Formula  Space group  Case  Functional  Near-Fermi-level density of states (DOS, window half-width ≈ 0.4 eV) [states/eV per atom]
trigonal Pt3Ni5Ge2Si2  P3m1  Zn incorporated on the Pt sublattice (Zn_Pt) (next to 3 Ge, 3 Ni, 3 Pt and 1 Si), 16.7% Zn  DFT (PBE)  0.421